First-principles data

* polar o-Hf0.5Zr0.5O2 co-doped on the cation sublattice with La (6.25%) and P (6.25%), stress-free, one quasi-random Hf14Zr14La2P2O64 cell, uniform polarization reversal with the polar and spacer layers swapping roles: DFT (LDA) (remark: not checked against measurements; the polar phase is strongly distorted; a more distorted form of the stress-free polar phase is lower) ΔEsw (switching barrier) 27.0 meV per formula unit, end-point energy difference of the switching path (final minus initial) at fixed dopant arrangement 18.2 meV per formula unit, c-axis spontaneous polarization, half the polarization change on switching 44.5 μC/cm²
* Nb (Im-3m), He migration by the interstitial mechanism, path: the lowest for long-range travel: DFT (PBEsol) (remark: an unconfirmed saddle; this method missed its lab check) minimum eigenvalue of ΔPij = Pij(saddle) − ⟨Pij(ground state)⟩, averaged over orientations, P being the elastic dipole tensor (positive for expansion) 0.2 eV, middle principal value of the elastic dipole difference between the transition state and the orientational average of the ground state, positive for expansion 0.5 eV, largest principal value of the saddle-point elastic dipole tensor relative to the orientationally averaged ground-state dipole tensor (positive for lattice expansion) 0.6 eV
* rock salt ZnO with S on 4.17% of the anion sites, stress-free, Zn48O46S2 cell: DFT (LDA) (remark: not checked against measurements) cell parameter a 4.250 Å
* the second transition state in the aqueous cleavage of the Si-C bond of Si(OH)3-CH3 (a cluster model of a low-k organosilicate) by OH⁻, 4 further explicit waters, etchant at 1 mol/L, associative path; at this point: Si-C breaks and H transfer: B3LYP-D4/C-PCM distance between the central Si and the leaving C 2.761 Å, imaginary frequency (absolute value) 327 cm-1
* ordered AlSb0.125As0.875 (F-43m), point defect Si_Al, an ordered alloy, on the 16e site with 3 As + 1 Sb neighbours at a mean 2.49 Å, in the growth that favours it most, with chemical potentials relative to the elements of 0 eV for Si and -0.54 eV for Al: r2SCAN with HSE06 band edges + a hydrogenic model with r2SCAN's band mass (remark: not checked against measurements) defect formation energy at the valence band maximum (q = 0) 1.33 eV
* gaseous GaHCl2, name: dichlorohydridogallium: G0W0@ωB97X-D3(BJ)//ωB97X-D3(BJ) ionization energy of occupied level 1, counted from the highest, degenerate levels grouped 11.9 eV
* Al3Ti (I4/mmm), Cd impurity, rich limits set by the pure elements or spontaneous vacancies, ignoring other compounds: RPBE on r2SCAN geometries (remark: the same calculation in r2SCAN missed its lab check; this route is in doubt) equilibrium activation energy for diffusion by the Al vacancy mechanism, relative to its most stable site (Ti-rich limit) 2.45 eV, activation energy for Al-vacancy-mediated diffusion at equilibrium under Al-rich conditions, referenced to the most stable site 2.97 eV
* Zr substitution for Ti at the (113) TB of C54 TiSi2, one solute atom per 0.72 nm², with a the shortest axis and c the longest: DFT (r2SCAN) (remark: not checked against measurements; the fracture surfaces are metastable) Rice-Wang change in work of separation per solute atom, solute at its most stable site on either fracture surface (negative if embrittling) -0.27 eV, ΔW_sep per unit area with the solute on its preferred fracture surface, at the most stable site -0.06 J/m^2, FS segregation energy of the solute from a substitutional site in bulk TiSi2, minimum-energy site on either fracture surface (negative = bound) -0.71 eV